crystal & symmetry & case & theory & remark & net spin moment [μB per atom] \\
\hline
VCu2 & - & (101)-oriented film, approximately 10 Å thick, {331} in cubic notation, with gold replacing the outermost copper & optPBE-vdW & - & 0.09 \\
Ru3Co(0001) surface & No. 194 & 4.2 Å thick film & DFT (r2SCAN) & - & 0.88 \\
BaAgVTe3 & P21/m & (100) surface, 7.8 Å film & hybrid DFT (HSE06) & - & 0.33 \\
Cr2CoNi5 & No. 139 & - & DFT (r2SCAN) & doubtful & 0.42 \\
Y6MnAs2(10-10) surface & No. 189 & 13.5 Å thick film & DFT (r2SCAN) & - & 0.03 \\
Co2Rh3PtNi2 & No. 8 & - & hybrid DFT (HSE06) & - & 1.25 \\
ScHfRhCo(110) surface & No. 216 & 4.5 Å thick film & HISS & - & 0.16 \\
MnGa3 & No. 69 & - & hybrid DFT (HSE06) & - & 1.00 \\